DFT results

With r2SCAN, we obtain for Y4PNS2 (space group P2/m, no. 10) a mean Bader charge (Y) of 1.81 e, a mean Bader charge (P) of -2.04 e, a mean Bader charge (N) of -2.05 e and a mean Bader charge (S) of -1.56 e.
Calculations on Y4SbPTe2 (space group P2/m, no. 10) with r2SCAN+rVV10 yield a mean Bader charge (Y) of 1.72 e, a mean Bader charge (Sb) of -1.86 e, a mean Bader charge (P) of -2.12 e and a mean Bader charge (Te) of -1.45 e.